At the r2SCAN+rVV10 level, La₂AgInTe₅ (Cmc2₁) shows a dNN(Ag–Te) of 2.75 Å, a dNN(In–Te) of 2.79 Å and a dNN(La–Te) of 3.28 Å.
At the DFT (r2SCAN) level, LuRuAsO (P4/nmm) shows a dNN(Lu–O) of 2.23 Å and a dNN(Ru–As) of 2.41 Å.
According to DFT (r2SCAN), α-K₂TaF₇ has a dNN(Ta–F) of 1.94 Å and a dNN(K–F) of 2.63 Å.
According to DFT (r2SCAN), La3Ag2 (P4/mmm) has a dNN(La–Ag) of 3.29 Å and a smallest lanthanum–lanthanum separation d_min of 3.78 Å.
According to DFT (r2SCAN), ZrGaAl (P-6m2) has a dNN(Ga–Al) of 2.40 Å and a dNN(Zr–Ga) of 3.00 Å.
According to DFT (r2SCAN), Ag2GaAl2 (R-3m) has a dNN(Ag–Al) of 2.72 Å and a dNN(Ga–Al) of 2.75 Å.
According to r2SCAN+rVV10, C₆H₂₂N₄O₁₆P₄Zn₄ (P-1) has a dNN(N–H) of 1.03 Å, a dNN(H–C) of 1.09 Å, a dNN(P–O) of 1.52 Å and a dNN(Zn–O) of 1.92 Å.
At the DFT (r2SCAN) level, orthorhombic CaBi₄Ti₄O₁₅ shows a dNN(Ti–O) of 1.76 Å, a dNN(Bi–O) of 2.19 Å and a dNN(Ca–O) of 2.37 Å.
According to DFT (r2SCAN), MoGe2 (P6222) has a smallest germanium–germanium separation d_min of 2.65 Å and a dNN(Mo–Ge) of 2.65 Å.
According to DFT (r2SCAN), PdGa₅ (I4/mcm) has a dNN(Pd–Ga) of 2.48 Å and a smallest gallium–gallium separation d_min of 2.64 Å.
At the DFT (r2SCAN) level, TiAgIn₂ (P4/mmm) shows a dNN(Ti–In) of 2.97 Å and a dNN(Ag–In) of 3.01 Å.
According to DFT (r2SCAN), CaMg₁₄Zr (P4/mmm) has a smallest magnesium–magnesium separation d_min of 3.01 Å, a dNN(Mg–Zr) of 3.11 Å and a dNN(Ca–Mg) of 3.26 Å.
At the r2SCAN+rVV10 level, C₂₈H₂₄Co₂N₆O₁₂ (P-1) shows a dNN(Co–O) of 1.97 Å.
At the r2SCAN+U level, CeTa3O9 (C2/m) shows a dNN(Ta–O) of 1.92 Å and a dNN(Ce–O) of 2.45 Å.
At the DFT (r2SCAN) level, Sc₂AlCrS₆ (R3) shows a dNN(Al–S) of 2.39 Å, a dNN(Cr–S) of 2.42 Å and a dNN(Sc–S) of 2.54 Å.
At the DFT (r2SCAN) level, MnPd₄Zn₃ (Pmmm) shows a dNN(Pd–Zn) of 2.63 Å and a dNN(Mn–Pd) of 2.66 Å.